Calculated properties

crystal	space group	case	functional	remark	result
monoclinic gallium oxide	-	Li-N pair (Li_Ga–N_O), charge +1, spin 1, on the Ga site with 4 O at a mean 1.84 Å and the O site with 3 Ga at a mean 1.91 Å, about C1 symmetry, nucleus: O with 3 Ga at 1.84 to 1.92 Å, 2.61 Å from the atom with the most spin	DD-PBE0 on HSE06 geometries	-	isotropic part of the ¹⁷O hyperfine tensor -7.98 MHz; ¹⁷O dipolar hyperfine coupling T (A∥ = a_iso + 2T) -2.27 MHz; ¹⁷O quadrupole coupling constant 7.07 MHz; local spin population from Voronoi analysis 0.026 electrons
Ti at the fcc Al Σ19(331)[1-10] symmetric tilt grain boundary	-	solute concentration at the boundary of 1 atom/0.87 nm²	RPBE	only its sign in r2SCAN was checked against measurements; may depend on the cell's size	change in Griffith work of interfacial separation per solute atom (Rice-Wang, negative if embrittling), solute at the energetically preferred site on either fracture surface 0.01 eV
the aqueous conversion of [Hf(HPO4)(OH)(H2O)4]⁺ (pentagonal bipyramidal, singlet, ligand bound by 2 phosphoryl O, protonated at phosphoryl O) to [Hf(H2PO4)(OH)2(H2O)4]⁺ (pentagonal bipyramidal, singlet, ligand bound by 1 phosphoryl O, protonated at phosphoryl O ×2)	-	balanced by liquid water; ligand, in any protonation state: phosphate	ωB97M-V/SMD//B3LYP-D4 with no outer waters	not checked against measurements	ΔG° at 25 °C 14.6 kJ/mol
hexagonal gallium nitride	-	P-P pair (P_N–P_N), spin-1/2 center with charge +1, near-Cs symmetry	HSE06 hybrid DFT	this charge is never the stable one	net unpaired spin on all gallium atoms combined 0.17 electrons; net unpaired spin on all nitrogen atoms combined 0.26 electrons; net unpaired spin on all phosphorus atoms combined 0.57 electrons
interstitial N atom near the interface of a Si4O5N2 layer on Si(001)	-	1.5 Å into Si from interface 2, 3 Si bonds at q = +1, 2 Si bonds at q = -1	HSE06 hybrid DFT	one site in one model	net magnetic moment (spin only) in charge state -1 0.00 Bohr magnetons; length of the shortest bond formed by the N atom, with Si, charge state -1 1.622 angstrom; q_IAO(N), charge state -1 -1.17 e
near-interfacial H_i defect in the Al2O3-on-4H-SiC(0001) structure	-	Al2O3/4H-SiC(000-1) C-face interface 2, 4.6 Å into the amorphous Al2O3, neighbours 1 O at q = +1 and 1 O at q = -1	HISS	one site in one model; shallow levels aren't counted; includes a wider rearrangement of the stack; involves a charge that breaks a bond of the interface's own; the H stays a proton, with its electrons on the stack's own atoms; its depth differs with its charge	q(EF = E_VBM), 4H-SiC 1 e; stable charge state at the CBM of 4H-SiC -1 e
TaN	P-62m	Mn migration by the interstitial mechanism	r2SCAN meta-GGA	-	net Bader charge of the Mn atom in the transition state 0.05 e; magnetic moment of Mn at the transition state 0.67 Bohr magnetons; saddle-point relaxation volume 13.9 Å³; minimum Mn-N distance at the transition state 1.82 angstrom; minimum Mn-Ta distance at the transition state 2.01 angstrom
tungsten	Im-3m, cubic	ordered alloy with chromium at a site fraction x = 1/16 on the tungsten sublattice, uncharged W15Cr ordered cell, symmetry Pm-3m, pulled along [100] under uniaxial stress	r2SCAN meta-GGA	run without spin, though a magnetic state lies lower at the highest stress	true stress σ at a tensile strain of 1% 4.19 GPa; true stress σ at a tensile strain of 2.5% 9.99 GPa; true stress σ at a tensile strain of 5% 18.6 GPa; true stress σ at a tensile strain of 7.5% 25.5 GPa; true stress σ at a tensile strain of 10% 29.6 GPa; true stress σ at a tensile strain of 12.5% 31.3 GPa
hexagonal aluminum nitride	P63mc, hexagonal	Y replacing Al at a mixed edge–screw threading dislocation with an a+c Burgers vector, b = 1/3⟨11-23⟩, line direction [0001], slip plane (1-100), lowest-energy core found, one defect every 10.0 Å along the line	r2SCAN meta-GGA	-	nearest-neighbor distance of Y in bulk, q = 0 2.16 angstrom; q_Löwdin(Y), bulk, defect charge 0 1.02 e; V_rel in bulk (charge state 0) 12.7 Å³
a-Ga-Zn-O (cation ratio Ga:Zn = 1:2)	-	O atom (of a hydroxyl; neighbours Zn at 2.08 Å (which has 4 O), Zn at 2.21 Å (3 O), Zn at 2.24 Å (5 O); H at 0.969 Å; 0.97 Å from the defect) at interstitial H (charge -1; as a hydroxyl; nearest metals Zn at 2.3 Å, Zn at 2.4 Å, Zn at 2.6 Å, Zn at 2.7 Å and Ga at 3.0 Å)	HSE06 ΔSCF on r2SCAN geometries	a learned potential made the glass; metals trap two of the electrons, and in HSE06 such forms are almost never as stable as charge +1; includes a lasting rearrangement of the glass; without the cell's charged background, about 0.2 eV higher per unit of positive charge	ΔEB(O 1s) with respect to the pristine-film O average 0.62 eV
amorphous SiO2 with 4.1×10¹⁴ OH/cm²	-	reaction O-H* + O-GeCl3* → (O)2GeCl2* + HCl (later ligand exchange; following O-H* + GeCl4 → O-GeCl3* + HCl; the grafted Ge is bonded to one O of the surface), periodic surface cell, 1.45 nm²	transition-state theory on HSE06-D3(BJ)//r2SCAN+rVV10	r2SCAN+rVV10 missed its lab check on barriers; a higher saddle may lie on the way; one patch of a glass that a learned potential made	lg(k/s⁻¹) at 100 °C -4.1; lg(k/s⁻¹) at 200 °C -0.7; lg(k/s⁻¹) at 300 °C 1.6; lg(k/s⁻¹) at 400 °C 3.2
clean Ge(001)-(2×1) apart from the reaction site	-	reaction NH2* → NH* + H* (decomposition of an adsorbed fragment; the group's H moves to a surface Ge atom that is three or more bonds from its site, and its N atom bonds to a surface Ge atom that is bonded to its site) at the two atoms of one dimer (Ge-NH2 and Ge-H), periodic surface cell, 2.56 nm²	RPBE//r2SCAN+rVV10	not checked against measurements	ΔE_rxn 0.81 eV; reaction energy into the product at the optimal site identified 0.72 eV